1. Hg2SeTe [R3m], at 3 gigapascals: DFT (PBEsol) volume 30.0 Å^3/atom
2. InGaN2 [Cm], -1.5% strain applied along the [001] axis: GFN1-xTB (tight binding) volume 14.8 Å^3/atom
3. Re3Rh5 [Pmm2]: DFT (PBEsol) electronic density of states near the Fermi level (within about 0.2 eV) 0.927 states/eV per atom
4. TaGe [F-43m]: DFT (PBE) volume 25.1 Å^3/atom
5. NbMoN2 [P-3m1]: PET-MAD-S 1.6 (machine-learned potential) (remark: without LO-TO splitting) maximum zone-center phonon frequency (no LO-TO splitting) 637 1/cm
6. CsRbGe2Br6 [P4/mmm]: DFT (PBE) conduction-band effective mass 0.14 m0
7. SrSnS3 [R3m]: HSE06@PBE calculated band gap Eg 0.67 eV
8. Ti2Si3C3Sn2 [P3m1], lattice parameters set to Pb2Si3C3Sn2 values: rev-vdW-DF2 magnetic moment 0.14 μB/atom